DFT results

SmAu2Ge2 (space group I4/mmm) / TM / density of states within about 0.2 eV of the Fermi level 1.349 states/eV per atom / spin polarisation near the Fermi level 77.66 % / largest spin moment on one atom 5.355 μB